First-principles data

We ran self-consistent phonons (a learned potential corrected by r2SCAN, on DFT's structure as the potential relaxed it when warm) on NbSi (space group Cmcm) (temperature: 20) and found that its lowest static frequency in the superlattice at 20 K by SCPH in a potential corrected to r2SCAN is 60 cm⁻¹, its static frequency of the softest mode that doubles the cell at 20 K by SCPH in a potential corrected to r2SCAN is 76 cm⁻¹, its static frequency of the lowest optical mode at Γ at 20 K by SCPH in a potential corrected to r2SCAN is 187 cm⁻¹, its anharmonicity σ, with zero-point motion, at 20 K by SCPH in a potential corrected to r2SCAN is 0.11, its volume at 20 K by SCPH in a potential corrected to r2SCAN is 15.41 Å³ per atom and its vibrational free energy at 20 K by SCPH in a potential corrected to r2SCAN is 48.6 meV per atom.